First-principles data

KHgSb (P-6m2)
functional: GGA-PBE
remark: doubtful
near-Fermi-level density of states (DOS, window half-width ≈ 0.4 eV): 0.084 states/eV per atom

CdGeP2 chalcopyrite(110) surface, 6.1 Å slab
functional: GGA-PBEsol
electron affinity (EA): 4.9 eV
experimental value: CdGeP2 (chalcopyrite, I-42d): electron affinity = 3.98 eV